First-principles data

| compound | space group | case | functional | remark | result | expt. |
|---|---|---|---|---|---|---|
| Ge3Si | R3m | -3% biaxial strain in the (10-10) plane | GGA-PBEsol | without LO-TO splitting | highest optical phonon frequency at Γ 419 cm^-1 | - |
| sodium lanthanum titanate | P4/mmm | +2% biaxial strain in the (110) plane | GGA-PBE | - | atomic volume 12.3 A^3/atom | - |
| rutile CrO2 | P42/mnm | +1.5% uniaxial strain along [001], other dimensions held | PBEsol+U | - | total magnetic moment per atom 0.67 μB per atom | unstrained CrO2 (P42/mnm): saturation moment per atom 0.667 μB (0 K) |
| MnCo2Ge | Fm-3m | - | GGA-PBE | - | atomic volume 11.8 A^3/atom | - |
| T-yttrium tantalate | I41/a | - | GW (G0W0 from PBE) | - | calculated VBM–CBM gap 6.09 eV | YTaO4 (phase not stated): optical gap 5.1 eV (absorbance spectrum) |
| IrCo3Si8 | R-3m | at 4 GPa | r²SCAN | - | cell parameter a 3.760 Å; unit-cell edge length c 37.96 Å; ρ 6.363 g/cm³; avg. NN distance r_NN 2.277 Å; mean distance d_avg of the 8 nearest atoms from the Ir site 2.443 Å | - |
| NaAuCl2 | P3m1 | - | PBEsol0 | - | calculated direct band gap 2.225 eV | - |
| rutile magnesium fluoride | - | -3.6% biaxial strain in the (001) plane, other dimensions held | PET-OMAD-S+D3(BJ) (machine-learned potential) | - | lowest zone-centre optic mode frequency (negative when imaginary) -72.86 cm^-1 | - |